Simulation summary

DFT-r2SCAN predicts that monoclinic TiTa2W3 in P2/m, No. 10 has a density of states within about 0.2 eV of the Fermi level of 0.891 states/eV per atom. DFT-PBEsol predicts that trigonal Na2F in P-3m1, No. 164 has a density of states within about 0.2 eV of the Fermi level of 0.160 states/eV per atom and a mean Fermi velocity of 8.154 10⁵ m/s.